TM gives NbNiAs (Pnma) a density of electronic states g(E) within roughly 0.4 eV on either side of the Fermi level of 0.408 states/eV per atom.

rMS-RPBEl gives CaPdAgSi2 (100) (I-4m2) (thickness t = 4.2 Å) a workfunction of 3.45 eV.

DFT-LDA predicts that Fe2Pd5Pt (I4/mmm) has a ΔH_f of -0.07 eV/atom.

r²SCAN+D3(BJ)-ATM gives antifluorite Li2O (311) (thickness t = 18.0 Å) a surface formation energy of 1.93 J m⁻².